Calculated properties

We ran WC on Cs$_{3}$H$_{2}$F (Cmcm, orthorhombic) and found that its B$_{0}$ is 15 GPa.